According to r2SCAN meta-GGA, Ca2FeAgN in P4/mmm, tetragonal has a states at the Fermi level per eV per atom of its element (Ca 3d) of 0.82, a states at the Fermi level per eV per atom of its element (Fe 3d) of 0.86, a states at the Fermi level per eV per atom of its element (Ag 4d) of 0.025 and a states at the Fermi level per eV per atom of its element (N 2p) of 0.14. According to r2SCAN meta-GGA, PrCo2Ga8 in Pbam, orthorhombic has a states at the Fermi level per eV per atom of its element (Pr 5d) of 0.40, a states at the Fermi level per eV per atom of its element (Co 3d) of 0.67, a states at the Fermi level per eV per atom of its element (Ga 4s) of 0.050 and a states at the Fermi level per eV per atom of its element (Ga 4p) of 0.14. At the r2SCAN meta-GGA level, MnFe6Co5 in Cmmm shows a states at the Fermi level per eV per atom of its element (Mn 3d) of 1.04, a states at the Fermi level per eV per atom of its element (Fe 3d) of 0.38 and a states at the Fermi level per eV per atom of its element (Co 3d) of 0.25. According to r2SCAN meta-GGA, Sr2Pd6AuSb in C2/m, monoclinic has a states at the Fermi level per eV per atom of its element (Sr 4d) of 0.17, a states at the Fermi level per eV per atom of its element (Pd 4d) of 0.24, a states at the Fermi level per eV per atom of its element (Au 5d) of 0.074, a states at the Fermi level per eV per atom of its element (Sb 5s) of 0.061 and a states at the Fermi level per eV per atom of its element (Sb 5p) of 0.61. At the r2SCAN meta-GGA level, Sc2RhGa2 in P4/mbm, tetragonal shows a states at the Fermi level per eV per atom of its element (Sc 3d) of 0.65, a states at the Fermi level per eV per atom of its element (Rh 4d) of 0.35, a states at the Fermi level per eV per atom of its element (Ga 4s) of 0.008 and a states at the Fermi level per eV per atom of its element (Ga 4p) of 0.27. According to r2SCAN+rVV10, Pd2RhSe6 in C2/m, monoclinic has a states at the Fermi level per eV per atom of its element (Pd 4d) of 0.10, a states at the Fermi level per eV per atom of its element (Rh 4d) of 0.32 and a states at the Fermi level per eV per atom of its element (Se 4p) of 0.28. At the r2SCAN meta-GGA level, Mn2Zn6Ga in Fmmm, orthorhombic shows a states at the Fermi level per eV per atom of its element (Mn 3d) of 0.71, a states at the Fermi level per eV per atom of its element (Zn 3d) of 0.008, a states at the Fermi level per eV per atom of its element (Ga 4s) of 0.053 and a states at the Fermi level per eV per atom of its element (Ga 4p) of 0.28. At the r2SCAN meta-GGA level, Y3Mg3PdZn2 in P-62m, hexagonal shows a states at the Fermi level per eV per atom of its element (Y 4d) of 1.94, a states at the Fermi level per eV per atom of its element (Pd 4d) of 0.17 and a states at the Fermi level per eV per atom of its element (Zn 3d) of 0.018.